Calculations on a vacancy on N's site in beta-Si3N4 [P63/m] (6h N site, charge +1, no free-carrier scattering, 1e20 defects/cm³, averaged over directions) with PBEsol (partly with r2SCAN force constants) + T-matrix and Boltzmann transport (remark: the same calculation in r2SCAN missed its lab check on dopants that give free carriers; the defect's scattering is probably a little low; this method makes the pure crystal's conductivity far too high; a lower structure may have been missed; this charge state may not be the stable one) yield an added thermal resistivity at 300 K of 8.2 m K/kW.